Cu/Cu(100), single adatom at a close-packed step with alternating Cu and Ru edge atoms was studied in PBEsol (remark: the same calculation in r2SCAN+rVV10 missed its lab check on barriers; the added element's arrangement is assumed), where its upper-terrace diffusion barrier (hopping) equals 0.640 eV, its E_d for hopping along the lower side of the step edge equals 0.337 eV, its E_a for step descent by hopping (initial state at the upper step edge) equals 0.764 eV, its ESB for a descending hop (descent transition state relative to terrace transition state) equals -0.085 eV, its step-edge exchange barrier for downward transport, referenced to the adatom at the upper edge equals 0.453 eV and its step-edge (Ehrlich–Schwoebel) barrier for interlayer exchange, descent saddle minus terrace saddle equals -0.395 eV.
Within PBEsol, a single Ru adatom at a type-A step edge (square microfacet) of Ru(0001) with every third edge atom replaced by Sb (remark: the same calculation in r2SCAN+rVV10 missed its lab check on barriers; the adatom is metastable, as it's lower once it enters or rearranges the surface; functionals disagree on its spin; the added element's arrangement is assumed) is found to have an upper-terrace diffusion barrier (hopping) of 0.750 eV, an E_d for hopping along the lower side of the step edge of 1.664 eV, an E_a for step descent by hopping (initial state at the upper step edge) of 1.055 eV, an ESB for a descending hop (descent transition state relative to terrace transition state) of 0.611 eV, a step-edge exchange barrier for downward transport, referenced to the adatom at the upper edge of 0.374 eV and a step-edge (Ehrlich–Schwoebel) barrier for interlayer exchange, descent saddle minus terrace saddle of -0.070 eV.
Au/Au(111), single adatom at an A-type step was studied in r2SCAN+rVV10 (remark: this method missed its lab check on barriers), where its upper-terrace diffusion barrier (hopping) equals 0.134 eV, its E_d for hopping along the lower side of the step edge equals 0.489 eV, its E_a for step descent by hopping (initial state at the upper step edge) equals 0.287 eV, its ESB for a descending hop (descent transition state relative to terrace transition state) equals 0.004 eV, its step-edge exchange barrier for downward transport, referenced to the adatom at the upper edge equals 0.208 eV and its step-edge (Ehrlich–Schwoebel) barrier for interlayer exchange, descent saddle minus terrace saddle equals -0.075 eV.
Within PBEsol, a lone Co adatom on stepped Rh(111) at the B step (triangular microfacet) (remark: the same calculation in r2SCAN+rVV10 missed its lab check on barriers) is found to have an upper-terrace diffusion barrier (hopping) of 0.232 eV, an E_d for hopping along the lower side of the step edge of 0.460 eV, an E_a for step descent by hopping (initial state at the upper step edge) of 0.614 eV, an ESB for a descending hop (descent transition state relative to terrace transition state) of 0.467 eV, a step-edge exchange barrier for downward transport, referenced to the adatom at the upper edge of 0.384 eV and a step-edge (Ehrlich–Schwoebel) barrier for interlayer exchange, descent saddle minus terrace saddle of 0.237 eV.
Within RPBE, Mo/Mo(110), single adatom at a close-packed step with alternating Mo and W edge atoms (remark: the same calculation in r2SCAN+rVV10 missed its lab check on barriers; the added element's arrangement is assumed) is found to have an upper-terrace diffusion barrier (hopping) of 0.644 eV, an E_d for hopping along the lower side of the step edge of 0.708 eV, an E_a for step descent by hopping (initial state at the upper step edge) of 1.539 eV, an ESB for a descending hop (descent transition state relative to terrace transition state) of 1.181 eV, a step-edge exchange barrier for downward transport, referenced to the adatom at the upper edge of 0.790 eV and a step-edge (Ehrlich–Schwoebel) barrier for interlayer exchange, descent saddle minus terrace saddle of 0.433 eV.
a lone iridium adatom at an A step on Ir(111) whose edge has tin in every second site was studied in PBEsol (remark: the same calculation in r2SCAN+rVV10 missed its lab check on barriers; the adatom is metastable, as it's lower once it enters or rearranges the surface; the added element's arrangement is assumed), where its upper-terrace diffusion barrier (hopping) equals 0.384 eV, its E_d for hopping along the lower side of the step edge equals 1.212 eV, its E_a for step descent by hopping (initial state at the upper step edge) equals 1.034 eV, its ESB for a descending hop (descent transition state relative to terrace transition state) equals 0.607 eV, its step-edge exchange barrier for downward transport, referenced to the adatom at the upper edge equals 0.076 eV and its step-edge (Ehrlich–Schwoebel) barrier for interlayer exchange, descent saddle minus terrace saddle equals -0.351 eV.
a lone Ru adatom on stepped Pt(111) at the B step (triangular microfacet) was studied in PBEsol (remark: the same calculation in r2SCAN+rVV10 missed its lab check on barriers), where its upper-terrace diffusion barrier (hopping) equals 0.219 eV, its E_d for hopping along the lower side of the step edge equals 0.683 eV, its E_a for step descent by hopping (initial state at the upper step edge) equals 0.700 eV, its ESB for a descending hop (descent transition state relative to terrace transition state) equals 0.356 eV, its step-edge exchange barrier for downward transport, referenced to the adatom at the upper edge equals 0.308 eV and its step-edge (Ehrlich–Schwoebel) barrier for interlayer exchange, descent saddle minus terrace saddle equals -0.036 eV.
Within RPBE, a single Ru adatom at a close-packed step of W(110) (remark: the same calculation in r2SCAN+rVV10 missed its lab check on barriers) is found to have an upper-terrace diffusion barrier (hopping) of 0.892 eV, an E_d for hopping along the lower side of the step edge of 0.650 eV, an E_a for step descent by hopping (initial state at the upper step edge) of 1.402 eV, an ESB for a descending hop (descent transition state relative to terrace transition state) of 0.822 eV, a step-edge exchange barrier for downward transport, referenced to the adatom at the upper edge of 1.545 eV and a step-edge (Ehrlich–Schwoebel) barrier for interlayer exchange, descent saddle minus terrace saddle of 0.965 eV.